Simulation summary

## h-BN, Cl interstitial defect
r2SCAN+rVV10 results
Bader charge of the Cl atom in charge state +1: -0.02 e
Bader charge of the Cl atom in charge state 0: -0.39 e
Bader charge of the Cl atom in charge state -1: -0.75 e

## rutile SnO2 (P4_2/mnm), Cl interstitial defect
DFT (r2SCAN) results
Bader charge of the Cl atom in charge state +3: 0.91 e
Bader charge of the Cl atom in charge state +1: 0.04 e
Bader charge of the Cl atom in charge state -1: -0.67 e

## 2H-MoSe2, Cl incorporated on the Se sublattice
r2SCAN+rVV10 results
Bader charge of the Cl atom in charge state +1: -0.55 e
Bader charge of the Cl atom in charge state 0: -0.58 e
Bader charge of the Cl atom in charge state -1: -0.62 e

## sinoite (Si2ON2), Cl interstitial defect
DFT (r2SCAN) results
Bader charge of the Cl atom in charge state +1: 0.04 e
Bader charge of the Cl atom in charge state 0: -0.28 e
Bader charge of the Cl atom in charge state -1: -0.79 e

## MgAl2O4 spinel, Cl interstitial defect
DFT (r2SCAN) results
remark: the guest may have taken a host atom's site
Bader charge of the Cl atom in charge state 0: -0.91 e
Bader charge of the Cl atom in charge state -1: -0.92 e

## 4H-SiC, Cl incorporated on the C sublattice, site 2b, first coordination shell 4 × Si, average site–Si distance 1.88 Å
DFT (r2SCAN) results
remark: this charge state isn't settled
Bader charge of the Cl atom in charge state +3: -0.94 e
Bader charge of the Cl atom in charge state 0: -0.88 e
Bader charge of the Cl atom in charge state -1: -0.90 e

## MgO, Cl interstitial defect
DFT (r2SCAN) results
Bader charge of the Cl atom in charge state -1: -0.96 e

## substitutional Cl on the C site in the Ti3AlC(001)/m-HfO2(001)/Ti3AlC(001) metal–insulator–metal stack, electrode site coordinated to 6 Ti, 0.8 Å in from interface 1, density per area 7.5×10¹³ cm⁻²
DFT (PBEsol) results
remark: one site in one model; the defect moves or rebonds away from this site; unstable Bader basins
Bader partial charge of Cl: -1.19 e

## rhombohedral BaTiO3, Cl interstitial defect
DFT (r2SCAN) results
remark: this charge state isn't settled
Bader charge of the Cl atom in charge state +4: 0.85 e

## ordered GeSe0.75S0.25 (P-1), Cl interstitial defect, ordered alloy
r2SCAN+rVV10 results
Bader charge of the Cl atom in charge state +1: -0.59 e
Bader charge of the Cl atom in charge state -1: -0.63 e

## YAl3N4 (Cm), Cl on N's site, an ordered alloy, on the 2a site with 4 Al neighbours at a mean 2.02 Å
DFT (r2SCAN) results
Bader charge of the Cl atom in charge state +2: -0.95 e

## GaN, Cl incorporated on the N sublattice
DFT (r2SCAN) results
Bader charge of the Cl atom in charge state +2: -0.66 e

## Ge, Cl interstitial defect
DFT (r2SCAN) results
Bader charge of the Cl atom in charge state +1: -0.64 e

## GaP, Cl interstitial defect
DFT (r2SCAN) results
Bader charge of the Cl atom in charge state +1: -0.59 e
Bader charge of the Cl atom in charge state -1: -0.75 e

## Cu2O (Pn-3m), Cl interstitial defect
DFT (r2SCAN) results
Bader charge of the Cl atom in charge state 0: -0.61 e
Bader charge of the Cl atom in charge state -1: -0.69 e

## anosovite-type Ta3N5, Cl interstitial defect
DFT (r2SCAN) results
Bader charge of the Cl atom in charge state +1: -0.19 e
Bader charge of the Cl atom in charge state -1: -0.66 e

## zinc-blende AlP, Cl incorporated on the P sublattice
DFT (r2SCAN) results
Bader charge of the Cl atom in charge state +2: -0.93 e
Bader charge of the Cl atom in charge state +1: -0.97 e
Bader charge of the Cl atom in charge state 0: -0.94 e

## ordered In0.125Al0.875N (Cm), Cl incorporated on the N sublattice, chemically ordered alloy, 2a site, 4 Al neighbors, mean bond length 1.94 Å
DFT (r2SCAN) results
Bader charge of the Cl atom in charge state +2: -0.97 e

## monoclinic As2Se3 (P21/c), Cl on Se's site, on the 4e site with 2 As neighbours at a mean 2.41 Å
r2SCAN+rVV10 results
Bader charge of the Cl atom in charge state +1: -0.48 e
Bader charge of the Cl atom in charge state 0: -0.50 e
Bader charge of the Cl atom in charge state -1: -0.50 e